First-principles data

Calculations on Co(iPr-amd)2 adsorbed on Si-terminated CoSi2(111) precovered with 4.0 I per nm² (1.49 nm² cell, iPr-amd: N,N'-diisopropylacetamidinate) with rev-vdW-DF2 (remark: this method missed its lab check on clean surfaces; the clean surface was searched harder than the layer; it binds differently on the clean surface) yield an adsorption energy penalty vs. the clean surface (positive = weaker binding) of 1.06 eV.